DFT results

crystal	system	method	remark	result
second intermediate in the aqueous cleavage of the Ti-O bond of Ti(OH)3-OTi(OH)3 (a cluster model of TiO2) by HF with H3O⁺	3 further explicit waters, etchant at 1 mol/L, its parts already together, a path on which the metal first binds the new group; at this point: with the bond whole and a new group other than water on the metal	B3LYP-D4/C-PCM	-	Ti-O distance (bond to the leaving group) 2.162 Å; Ti-F distance (new bond) 1.832 Å; angle between the new bond and the bond to the leaving group 164 degrees
indium zinc oxide (amorphous, 5 In per 1 Zn)	O atom (bonded to 3 In; 3.20 Å from the defect) at an O vacancy (charge 0; the missing O was bonded to 4 In; nearest metals In at 2.1 Å, In at 2.2 Å, In at 2.6 Å, In at 2.7 Å and Zn at 3.3 Å)	DFT (r2SCAN)	not checked against measurements; a learned potential made the glass; the structure isn't a minimum in HSE06; with the core hole its sign may differ	initial-state O 1s binding-energy shift (relative to its element's mean in the defect-free film) 0.31 eV; initial-state O 1s binding-energy shift (relative to the same atom without the defect) 0.14 eV
reaction Ru(cyclo[C(CH2CH3)CCHCHCH])(EtCp)* → Ru(EtCp)* + cyclo[C(CH2CH3)CCHCHCH]* on Ru(10-15)	-	r²SCAN+rVV10//rev-vdW-DF2	this method puts whole depositions too far uphill	reaction energy (each species adsorbed separately) -0.54 eV
amorphous multicomponent oxide with In, Ga and Zn cations in a mole ratio of 3:1:2	O atom (bonded to 3 In and 1 Ga at 1.90 to 2.33 Å), melt-quench model no. 5, without defects	DFT (r2SCAN)	such values missed their lab check; a learned potential made the glass	quadrupole coupling C_Q of ¹⁷O -1.98 MHz; field-gradient asymmetry η 0.62
thermal ALD of NbSi2 on Si-terminated NbSi2(10-12) from NbBr5, then SiH3CH3	doses: 10 Pa for 2 s then 100 Pa for 10 s, with 5 s purges	a mean-field microkinetic model on r²SCAN+rVV10//rev-vdW-DF2 (worse than guessing on published processes)	this model missed its lab check; some by-products' volatility is assumed; saturation is unsure, as dense layers rebuild the surface; no growth of NbSi2, with solid Nb3Br8 favoured; that may be false, as this functional puts deposition too far uphill	net Nb growth per cycle (100 °C) 0.00 atoms/nm²; net Si growth per cycle (100 °C) -0.0087 atoms/nm²
aqueous oxidation of the Si-H bond of Si(SiH3)3-H (a cluster model of silicon) by H2O2 with HF	microsolvated by 3 additional waters, 1 M etchant with its components preassociated, oxidation in a single step	ωB97M-V/SMD//B3LYP-D4	this method missed its lab check; the change with temperature is unreliable; B3LYP-D4 and ωB97M-V disagree, so the saddle may be misplaced; probably too high, as this functional overestimates saddles with a long O-O bond	Gibbs energy barrier at 80 °C (largest rise from the reactants or any minimum reached first) 173.1 kJ/mol; log10 of the Eyring rate per bond in s⁻¹ (80 °C, 1 mol/L of preassociated etchant) -12.7
TiI₄* → TiI₃* + I* on Si-terminated C54-TiSi₂(111) with 17.6 Ti/nm² preadsorbed	cell cross-section 1.36 nm^2	harmonic transition-state theory on r²SCAN+rVV10//rev-vdW-DF2	the same calculation in rev-vdW-DF2 missed its lab check on clean surfaces' barriers; an adsorbed state may be short-lived; it may split as it lands; may be too fast, as any rise to the separated fragments isn't counted	log10 of the forward rate constant in s⁻¹ (200 °C) 11.0; log10 of the forward rate constant in s⁻¹ (300 °C) 11.3; log10 of the forward rate constant in s⁻¹ (400 °C) 11.5
amorphous multicomponent oxide with In, Ga and Zn cations in a mole ratio of 2:1:1	O atom (bonded to 2 In and 2 Zn at 1.90 to 2.25 Å), melt-quench model no. 7, without defects	r²SCAN with semicore states	such values missed their lab check; a learned potential made the glass; the sign means little, as η is near 1	quadrupole coupling C_Q of ¹⁷O 1.37 MHz
gas-phase reaction Si(NHiPr)(OMe)3 → Si(OMe)3 + NHiPr	-	CCSD(T)//PBE0-D3(BJ)	not checked against measurements	bond dissociation enthalpy at 298 K 462.6 kJ/mol
Rh(111) with a terrace Br coverage of 1.0 nm⁻²	etch step *Rh + *Br → RhBr(g) (the Rh is an adatom, and takes Br from the terrace), 0.99 nm^2 surface supercell	RPBE//r²SCAN+rVV10	not checked against measurements; its electronic state is in doubt; r2SCAN+rVV10's magnetism here may be an artefact; the open-shell product is less sure	overall barrier (largest rise from any state to a later one, desorption included) 3.17 eV
complex of added fluorine and a trivalent silicon center (back-bonded to three C) near the interface in SiO₂-covered 4H-SiC(112̄0)	interface 1, depth 0.8 Å on the 4H-SiC side	hybrid DFT (HSE06)	one site in one model; a lower structure may be missing; this method missed its lab check	transition level above valence band of 4H-SiC (+2/+1) 0.09 eV; transition level above valence band of 4H-SiC (+1/0) 0.47 eV
4H-SiC	Ti dopant on a Si site (Ti_Si), 4H, Si(k) site, neutral charge state, defect concentration 1×10²⁰ cm⁻³	r²SCAN + T-matrix and Boltzmann transport	this method missed its lab check	mean phonon-defect scattering rate from the mass change alone (2 THz) 0.037 ns⁻¹; mean phonon-defect scattering rate from the mass change alone (3 THz) 0.21 ns⁻¹; mean phonon-defect scattering rate from the mass change alone (4 THz) 0.80 ns⁻¹; mean phonon-defect scattering rate from the mass change alone (6 THz) 7.5 ns⁻¹; mean phonon-defect scattering rate from the mass change alone (8 THz) 58 ns⁻¹; mean phonon-defect scattering rate from the mass change alone (12 THz) 33 ns⁻¹
InGaZnO₄ in the amorphous phase	In atom (neighbours O at 2.02, 2.08, 2.08 and 2.18 Å; nearest metal Ga at 3.32 Å; 4.49 Å from the defect) at an O vacancy holding one H (charge 0; as H on metal; the missing O was bonded to 1 In, 1 Ga and 1 Zn; nearest metals Ga at 1.6 Å, In at 1.8 Å, Ga at 2.6 Å, Ga at 3.5 Å and Ga at 3.6 Å)	HSE06 on r²SCAN geometries	not checked against measurements; a learned potential made the glass; the structure isn't a minimum in HSE06; this method's Ga and In couplings were 30 to 70% too small in two measured radicals; the isotropic part lacks core polarization; this form is never the stable one in HSE06	isotropic ¹¹⁵In hyperfine coupling 37.6 MHz; principal ¹¹⁵In hyperfine value (smallest in size) 35.2 MHz; principal ¹¹⁵In hyperfine value (middle in size) 35.6 MHz; principal ¹¹⁵In hyperfine value (largest in size) 41.9 MHz
gas-phase dissociative ionization e⁻ + iPrNH2 → iPr + NH2⁺ + 2 e⁻	parent molecule: isopropylamine	B2GP-PLYP-D3(BJ)//ωB97X-D3(BJ)	this method's mean absolute error is over its lab check's limit	thermochemical threshold energy at 0 K 14.57 eV
amorphous Ga2O3	15 non-hydroxyl O atoms (those within 4 Å of the defect) at interstitial H (charge +1; as a hydroxyl; nearest metals Ga at 2.5 Å, Ga at 2.7 Å, Ga at 2.8 Å, Ga at 2.8 Å and Ga at 2.8 Å)	DFT (r2SCAN)	not checked against measurements; a learned potential made the glass; without the cell's charged background, about 0.2 eV higher per unit of positive charge	mean initial-state O 1s binding-energy shift (relative to the same atoms without the defect) 0.20 eV
anatase cell of 12 TiO₂ units in which aluminum replaces 2 of the titanium atoms and 1 oxygen atom is missing	SQS, no configurational averaging, zero stress, space group: P1, axes: ideal anatase cell, a ≤ b	DFT (LDA)	the same calculation in r2SCAN+rVV10 missed its lab check	soft-mode frequency along a 285 cm-1; soft-mode frequency along b 118 cm-1; soft-mode frequency along c 356 cm-1; soft-mode share of the ionic permittivity along a 0.10; soft-mode share of the ionic permittivity along b 0.17; soft-mode share of the ionic permittivity along c 0.12
gas-phase DI channel e⁻ + WSCl₃ → 2e⁻ + WCl₃⁺ + S	-	PBE0-D3(BJ)//ωB97X-D3(BJ)	not checked against measurements; a ground state's spin is unsure	thermochemical threshold energy at 0 K 13.13 eV
gas-phase dissociative electron attachment e⁻ + SiCpMe2 → SiCpMe + CH3⁻	-	r²SCAN-D4//ωB97X-D3(BJ)	not checked against measurements	thermochemical threshold energy at 0 K 2.28 eV
aqueous-phase water attack that cleaves the Si-C bond of a low-k carbon-doped oxide model (the SiF₃-CH₃ cluster)	associative mechanism, in pure water, 2 extra water molecules treated explicitly	PBE0-D3(BJ)/SMD//B3LYP-D4	this method missed its lab check	Gibbs energy barrier at 25 °C (largest rise from the reactants or any minimum reached first) 150.0 kJ/mol; log10 of the Eyring rate per bond in s⁻¹ (25 °C, in pure water) -13.5
dissociation of MoCl₄Br into MoCl₃Br and Cl in the gas phase	-	B2GP-PLYP-D3(BJ)//ωB97X-D3(BJ)	not checked against measurements	bond dissociation energy at 0 K 2.04 eV
amorphous multicomponent oxide with In, Ga and Zn cations in a mole ratio of 4:1:1	12 non-hydroxyl O atoms (those within 4 Å of the defect) at interstitial H (charge +1; as a hydroxyl; nearest metals Zn at 2.4 Å, In at 2.5 Å, In at 2.6 Å, In at 2.7 Å and In at 2.7 Å)	DFT (r2SCAN)	not checked against measurements; a learned potential made the glass; without the cell's charged background, about 0.2 eV higher per unit of positive charge	mean initial-state O 1s binding-energy shift (relative to the same atoms without the defect) 0.08 eV
the reaction SiH3F* → SiH3* + F* on Si-terminated tetragonal WSi2(112)	-	harmonic transition-state theory on optB88-vdW//rev-vdW-DF2	the same calculation in rev-vdW-DF2 missed its lab check on barriers	log10 of the forward rate constant in s⁻¹ (200 °C) 4.5; log10 of the forward rate constant in s⁻¹ (300 °C) 5.6; log10 of the forward rate constant in s⁻¹ (400 °C) 6.4; log10 of the backward rate constant in s⁻¹ (300 °C, per site at unit coverages) -4.5; log10 of the reaction probability per collision from the gas (300 °C) -6.6
aqueous cleavage of the Si-O bond of SiH2(SiH3)-OH (a cluster model of silicon) by HF2⁻	3 additional explicit H₂O, etchant at 1 mol L⁻¹, associative reaction path	r²SCAN-D4/SMD//B3LYP-D4	this method missed its lab check	Gibbs energy barrier at 25 °C (largest rise from the reactants or any minimum reached first) 48.0 kJ/mol; log10 of the Eyring rate per bond in s⁻¹ (25 °C, 1 mol/L of etchant) 4.4
TiN(001)/monoclinic HfO₂(010)/TiN(001) capacitor with excess oxygen (3.7 atoms/nm²)	N atom (bonded to 6 Ti at 2.09 to 2.12 Å; 4.3 Å into the electrode from the electrode's outer plane) in a stack	PBEsol ΔSCF on r²SCAN geometries	atoms' shifts narrowly missed their lab check; one small model of the interface	core-level N 1s binding energy (from the Fermi level, calibrated to one measured line) 397.37 eV; core-level N 1s binding-energy shift (relative to the mean line inside the electrode) 0.00 eV; initial-state part of the N 1s shift (relative to the mean line inside the electrode) 0.00 eV; final-state (screening) part of the N 1s shift (relative to the mean line inside the electrode) 0.00 eV